We ran DFT (r2SCAN) on the (010) face of orthorhombic BaCuTe₂O₇ [Ama2] (Ba-terminated, with 2 O beneath) and found that its position of filled surface states above the valence band edge is 0.15 eV and its isotropic surface stress f (tensile positive) is -0.9 N/m. When the (11-20) face of rhombohedral Sr₃YFeO₆ [R-3c] (terminated by 2 Sr, with 2 O beneath) is calculated with r2SCAN+U, the position of filled surface states above the valence band edge is 0.32 eV and the isotropic surface stress f (tensile positive) is 0.5 N/m. We ran DFT (r2SCAN) on the (001) face of tetragonal KNbF₆ (potassium hexafluoroniobate) [P4₂/mcm] (terminated by half a plane of K, with 2 F beneath) and found that its position of filled surface states above the valence band edge is 0.12 eV and its isotropic surface stress f (tensile positive) is -0.3 N/m. We ran r2SCAN+U on the (10-10) face of trigonal BaMn₂F₆ [P-31m] (terminated by half a plane of BaF₂, with Mn beneath) and found that its position of filled surface states above the valence band edge is 0.17 eV and its isotropic surface stress f (tensile positive) is 0.0 N/m.